Computed values

r2SCAN run on Eu2Co2O2SeS in P3m1 finished: ΔH_f = -1.9 eV/atom
r2SCAN run on RbGdW2O8 in C2/c finished: ΔH_f = -2.8 eV/atom
r2SCAN run on CaMgRh in P-62m finished: ΔH_f = -0.4 eV/atom
r2SCAN+U run on Sr5La3Mn4W4O24 in P1 finished: ΔH_f = -2.8 eV/atom